We ran hybrid DFT (HSE06) on LiSr3AsO6 (R-3c, #167) and found that its computed band-gap energy is 4.76 eV. We ran DFT (r2SCAN) on the (0001) facet of LuOF (lutetium oxyfluoride) (R-3m, #166) (6.2 Å thick film) and found that its computed band-gap energy is 4.99 eV.